First-principles data

- Fe7Ru (space group P-6m2), at 4 GPa: SCAN (remark: doubtful) density of states within about 0.2 eV of the Fermi energy 1.032 states/eV per atom
- tetragonal BaTiO3 (space group P4mm), -0.5% uniaxial strain along [100]: PBEsol computed lowest direct bandgap 2.217 eV; vs experimental value: unstrained BaTiO3 (P4mm): smallest direct gap 3.05 eV (298 K, optical absorption)
- VO (space group I4/mmm), at 4 GPa: RPBE net magnetization 0.00 Bohr magnetons per atom
- WGe2SiO8 (space group Cmm2, #35): PET-MAD-S 1.6 (machine-learned potential) V/N 9.5 Å^3/atom
- AlInSe3 (space group R32, #155): MACE-MPA-0 (machine-learned potential) compression modulus 61 GPa
- lanthanum cobaltate (space group Imma, #74), -4.5% biaxial strain in the (010) plane: PBEsol a-axis lattice constant 5.097 angstrom, b-axis lattice constant 7.994 angstrom, unit-cell parameter c 5.191 angstrom, calculated density 7.720 g/cm^3, mean nearest-neighbour distance 1.983 angstrom, shortest Co–X distance (X in the first shell) 1.844 angstrom; vs experimental value: unstrained LaCoO3 (perovskite, R-3c): density 7.3 g/cm³ (from unit-cell volume)
- calcium metastannate (space group R3m, #160): PBE+D3(BJ) (remark: doubtful: it includes the strain energy of another functional's geometry) formation energy per atom -2.19 eV atom⁻¹
- double perovskite InAgCs2F6 (space group Fm-3m, #225): PBEsol calculated density 5.480 g/cm^3, mean nearest-neighbour distance 2.338 angstrom, a-axis lattice constant 9.005 angstrom, average Ag-site bond length (6 nearest neighbors) 2.418 angstrom